Calculated properties

compound & symmetry & case & theory & theoretical band gap [eV] \\
\hline
monoclinic Pt$_7$Mn$_3$ & C2/m & - & r2SCAN meta-GGA & 0.0 \\
C2H5N3O3 & Cc & - & HSE06+D3 & 4.6 \\
La2InO2 & I4/mmm & +1.6% biaxial strain in the (001) plane & HSE06 hybrid DFT & 0.0 \\
orthorhombic perovskite ZrSrO$_3$ & Pnma & -1.2% uniaxial strain along [100] & HSE06 hybrid DFT & 5.3 \\